DFT results

α-cristobalite SiO2(101) with 4.9 single silanols per nm², reaction O-AsCl2* + H2O → O-AsCl(OH)* + HCl (co-reactant's ligand exchange; following O-H* + AsCl3 → O-AsCl2* + HCl; the grafted As is bonded to one O of the surface), 1.63 nm² cell by transition-state theory on RPBE//r2SCAN+rVV10 (remark: r2SCAN+rVV10 missed its lab check on barriers; a higher saddle may lie on the way) -> log10(r/s⁻¹) per free site from the gas at 1 Torr and 100 °C -7.3, log10(r/s⁻¹) per free site from the gas at 1 Torr and 200 °C -5.5, log10(r/s⁻¹) per free site from the gas at 1 Torr and 300 °C -4.2, log10(r/s⁻¹) per free site from the gas at 1 Torr and 400 °C -3.3, decadic logarithm of the unimolecular rate constant (s⁻¹) for reaction of the adsorbed complex at 100 °C -1.3, decadic logarithm of the unimolecular rate constant (s⁻¹) for reaction of the adsorbed complex at 200 °C 1.5